First-principles data

Co2CaSi2 (space group I4/mmm)
functional: GGA-PBEsol
E_form: -0.68 eV atom⁻¹

SrRuO3 (space group Imma)
functional: r²SCAN
E_form: -2.09 eV atom⁻¹

Hf4SiC3 (space group P6_3/mmc)
functional: PET-OMAD-S (machine-learned potential)
E_form: -0.95 eV atom⁻¹

AgZnSbSe2 (space group P21/m)
functional: HSE
remark: doubtful: it includes the strain energy of another functional's geometry
E_form: -0.08 eV atom⁻¹

Au2GeSe3 (space group Cmc2_1)
functional: r²SCAN
remark: doubtful: it includes the strain energy of another functional's geometry
E_form: -0.15 eV atom⁻¹

Al3Ga3In2P8 (space group P3m1)
functional: GGA-PBEsol
E_form: -0.39 eV atom⁻¹

4H-NbSe2 (space group P-6m2)
functional: rev-vdW-DF2
E_form: -0.88 eV atom⁻¹

BiSbAs2 (space group R3m)
functional: RPA@r2SCAN
remark: doubtful: it includes the strain energy of another functional's geometry
E_form: 0.03 eV atom⁻¹

RuSb4 (space group C222_1)
functional: SevenNet-l3i5 (machine-learned potential)
E_form: -0.15 eV atom⁻¹

WReTe4 (space group P-3m1)
functional: OFR2
remark: doubtful: it includes the strain energy of another functional's geometry
E_form: 0.03 eV atom⁻¹

Ga2Ta3Zr (space group Fmm2)
functional: r²SCAN
E_form: -0.35 eV atom⁻¹

Cd8SeTe7 (space group Fmm2)
functional: r²SCAN
E_form: -0.58 eV atom⁻¹

Sn3MoS6Se2 (space group C2/m)
functional: GGA-PBEsol
E_form: -0.38 eV atom⁻¹

TaZr2C2 (space group C2/c)
functional: PET-OMat-S (machine-learned potential)
E_form: -0.76 eV atom⁻¹

Ta2TiHfSe2Te6 (space group P1)
functional: HSE06+D3(BJ)
remark: doubtful: it includes the strain energy of another functional's geometry
E_form: -0.72 eV atom⁻¹

BiK3As6Se12 (space group P-3)
functional: DFT-LDA
remark: doubtful: it includes the strain energy of another functional's geometry
E_form: -0.35 eV atom⁻¹